Calculations on gaseous WHCl⁻ (sextet, anion of: chlorohydridotungsten) with ωB97X-D3(BJ) yield a Hirshfeld charge on the W atom of -0.27 e, a Hirshfeld charge on the H atom of -0.25 e, a Hirshfeld charge on the Cl atom of -0.47 e, a Hirshfeld spin population on the W atom of 4.77, a Hirshfeld spin population on the H atom of 0.08 and a Hirshfeld spin population on the Cl atom of 0.14. With r2SCAN ΔSCF, we obtain for substitutional Pt on the Hf site (Pt_{Hf}) in ordered Hf0.5Zr0.5O2 (Pc, No. 7) (polar orthorhombic phase, Hf and Zr in alternate (001) planes, charge 0, atom: O with 1 Pt at 2.00 Å and 2 Zr at 2.04 to 2.21 Å, 2.0 Å from the defect) (remark: such values missed their lab check) a core-level O 1s binding-energy shift (relative to the same site in the perfect crystal) of 0.46 eV, a core-level O 1s binding-energy shift (relative to the mean over O's sites in the perfect crystal) of 0.24 eV, an initial-state part of the O 1s shift (relative to the same site in the perfect crystal) of 0.81 eV and a final-state (screening) part of the O 1s shift (relative to the same site in the perfect crystal) of -0.35 eV. With RPBE//rev-vdW-DF2, we obtain for SiO* → O* + Si* on Ir(111) (remark: not checked against measurements) a reaction energy (each species adsorbed separately) of 0.84 eV. Calculations on gaseous GaMe(hfac)⁻ (triplet, anion of: (hexafluoroacetylacetonato)(methyl)gallium) with ωB97X-D3(BJ) (remark: a ground state's spin is unsure) yield a Ga-C distance (center to ligand) of 2.004 Å, a Ga-O distance (center to ligand) of 1.923 Å, a C-Ga-O angle of 108 degrees and a O-Ga-O angle of 97 degrees. Calculations on the reaction Ru(EtCp)2 → C14H17Ru* + H* (by C-H scission; Ru(EtCp)2 = bis(ethylcyclopentadienyl)ruthenium) at a full inhibitor layer of N,N-dimethylaniline (bound by PhNMe2 → C8H10N* + ½ H2; 1.9 per nm²) on Ru (0001), bare (1.57 nm² cell, gas at 10 Pa) with transition-state theory on rev-vdW-DF2//r2SCAN+rVV10 (remark: not checked against measurements; assumes that the H is carried off; with estimated vibrations) yield a log10 of the net rate per site in s⁻¹, ignoring competing reactions (150 °C) of -9.2, a log10 of the net rate per site in s⁻¹, ignoring competing reactions (250 °C) of -7.7 and a log10 of the net rate per site in s⁻¹, ignoring competing reactions (350 °C) of -6.7. Calculations on the reaction Sn* + 4 F* + TMEDA(g) → Sn vacancy + SnF4(TMEDA)(g) (TMEDA = tetramethylethylenediamine) at a top Sn atom (originally bonded to 6 F) on SnF4(001) facet (1.65 nm² cell) with ωB97M-V//r2SCAN+rVV10 (remark: not checked against measurements) yield an overall reaction energy per atom removed of 1.69 eV. With ωB97M-V//ωB97X-D3(BJ), we obtain for the gas-phase reaction HfI4 + Si(OH)3(Si(OH)3) → Hf(Si(OH)3)I3 + SiI(OH)3 (second reactant: a molecular model of an oxygen vacancy, which is an Si-Si bond; surface modeled: silica) (remark: not checked against measurements; the pair has a much lower bound form, so the molecule may stay on the site instead; the new group bends back onto the metal, which a surface may not allow) a reaction enthalpy at 298 K of 74.8 kJ/mol, a Gibbs energy of reaction at 100 °C and 1 bar of 64.0 kJ/mol, a Gibbs energy of reaction at 200 °C and 1 bar of 60.8 kJ/mol, a Gibbs energy of reaction at 300 °C and 1 bar of 57.5 kJ/mol and a Gibbs energy of reaction at 400 °C and 1 bar of 54.2 kJ/mol. Calculations on the gas-phase dissociation Ir(acac)(C4H6)⁺ → Ir(acac) + 1,3-C4H6⁺ (acac: acetylacetonato, ligand: butadiene) with ωB97M-V//ωB97X-D3(BJ) (remark: not checked against measurements) yield a dissociation energy at 0 K of 5.91 eV. With ωB97M-V/SMD//B3LYP-D4 with no outer waters, we obtain for the aqueous half-reaction [SeO3(OH)]⁻ + 2 H⁺ + 2 e⁻ ⇌ [SeO2(OH)]⁻ + H2O (remark: this method missed its lab check; the method's mean absolute error on like measurements is 0.49 V) a standard reduction potential vs SHE of 0.92 V. Calculations on the band of the rock of CH3 bonded to Si (the 2nd highest in wavenumber of 3 such; one mode per cell) at the reacting site after the step O-H* + SiMe3Cl → O-SiMe2Cl* + CH4 on amorphous SiO2 with 4.1 OH/nm² (1.5 nm² cell) with PBEsol (remark: such values missed their lab check in r2SCAN+rVV10; one small patch, and a learned potential made the glass; the product may have lower forms) yield a harmonic wavenumber of 719 cm-1. Calculations on Mo(cyclo[CCHCHCHCH])Cp adsorbed on Si-terminated Mo3Si(110) with optB88-vdW//rev-vdW-DF2 (remark: the same calculation in rev-vdW-DF2 missed its lab check) yield a formation energy (against Mo(s), CH4(g) and H2(g)) of 9.72 eV. Calculations on a Si atom (bonded to 4 N at 1.71 to 1.84 Å; 3.1 Å from the defect's centre; 6.9 Å into the amorphous Si3N4 from the interface) at an N vacancy (charge -2; spin moment 1 μB; 4.6 Å into the amorphous Si3N4 from the interface) in a stack of SiO2 on the Si3N4 substrate with r2SCAN ΔSCF on HSE06 geometries (remark: atoms' shifts narrowly missed their lab check; one small model of the interface; the mean of any spin-split line; atoms move off their sites; the frozen core made Si's shifts 12% too large in test molecules) yield a core-level Si 2p binding-energy shift (relative to the mean line inside the amorphous Si3N4 without the defect) of -0.76 eV. Calculations on gaseous Ir(Me-amd)(cod) (Me-amd: N,N'-dimethylacetamidinato, cod: 1,5-cyclooctadiene) with PBE0-D3(BJ) yield a dipole moment of 2.66 D, a HOMO energy of -5.32 eV, a calculated HOMO-LUMO gap of 4.70 eV, a zero-point energy of 825.4 kJ/mol, a standard entropy at 298 K of 543 J/(mol K) and a harmonic wavenumber of the strongest infrared band of 2992 cm-1. Calculations on the reaction 13 Al(CH3CH(CH2)CH3)3(g) + 3 TiF4(g) → Ti3Al(s) + 12 Al(CH3CH(CH2)CH3)2F(g) + 15/2 CH3CH(CH3)CH3(g) + 15/2 CH3C(CH2)CH3(g) with optB88-vdW//rev-vdW-DF2 (remark: this method missed its lab check, putting depositions too far uphill) yield an electronic reaction energy of -0.46 eV, a reaction free energy with each gas at 1 bar (200 °C) of -9.61 eV, a reaction free energy with each gas at 1 bar (300 °C) of -11.45 eV and a reaction free energy with each gas at 1 bar (400 °C) of -13.25 eV. With DLPNO-CCSD(T)/CBS//B3LYP-D4 plus ωB97M-V/SMD solvation, we obtain for the aqueous cleavage of the Si-N bond of Si(NH2)2F-NHSiH3 (a cluster model of silicon nitride) by water (3 further explicit waters, in pure water, associative path) (remark: this method missed its lab check) a Gibbs energy of the reactant complex relative to the separated reactants (25 °C) of 20.3 kJ/mol, a Gibbs energy of the first transition state relative to the separated reactants (Si-O forms, 25 °C) of 47.5 kJ/mol, a Gibbs energy of the first intermediate relative to the separated reactants (adduct, 25 °C) of 46.3 kJ/mol, a Gibbs energy of the second transition state relative to the separated reactants (3 H transfers, 25 °C) of 74.7 kJ/mol, a Gibbs energy of the second intermediate relative to the separated reactants (adduct, 25 °C) of -24.4 kJ/mol and a Gibbs energy of the third transition state relative to the separated reactants (H transfer, 25 °C) of 34.1 kJ/mol. Calculations on polar orthorhombic (Pca21) Hf0.5Zr0.5O2 with Sc on 6.25% of the cation sites and compensating vacancies on 1.56% of the O sites ((111) film at 0% biaxial strain, one quasi-random Hf15Zr15Sc2O63 cell, single domain, axis 1 the long one and 3 along the polarization as counted from fluorite) with r²SCAN (remark: not checked against measurements) yield an elastic constant C44 of 84 GPa, an elastic constant C55 of 81 GPa and an elastic constant C66 of 118 GPa.